Compound  System  Functional  Bader effective charge of an individual Hf atom at a distance of 3.1 Å from the defect center [e]  Bader effective charge of an individual O atom at a distance of 3.1 Å from the defect center [e]  Bader effective charge of an individual O atom at a distance of 3.2 Å from the defect center [e]  Bader effective charge of an individual O atom at a distance of 3.6 Å from the defect center [e]  Bader effective charge of an individual O atom at a distance of 3.8 Å from the defect center [e]  O Bader charge averaged over 2 atoms located 4.1 Å from the center of the defect [e]
monoclinic HfO2  Lu at the Hf position adjacent to Ti at the Hf position, charge -1  r²SCAN  2.66  -1.33  -1.34  -1.33  -1.37  -1.35